DFT results

According to transition-state theory on rev-vdW-DF2//r2SCAN+rVV10 (no better than guessing on published processes), the initial uptake of Si(NCO)4 with no inhibitor on clean Cu(111) vs. amorphous SiO₂ with 4.1 OH/nm² (precursor pressure of 10 Pa) (remark: this method missed its lab check on sticking probabilities; first steps on ideal surfaces, not a film's selectivity; one patch of a glass that a learned potential made; the reference surface relaxed to a lower form; the slab has a lower form; this approach missed its lab check on selectivity; uptake on Cu(111) may be too high) has a base-10 logarithm of the uptake rate on Cu(111) relative to SiO₂ at 150 °C of -2.9.